GGA-PBEsol run on triclinic In4B2As3P3 [P1, no. 1] finished: mean nearest-neighbor distance d_NN(P) = 1.954 Å
LDA run on monoclinic Ga2BP3 [Cc, no. 9] finished: mean nearest-neighbor distance d_NN(P) = 1.977 Å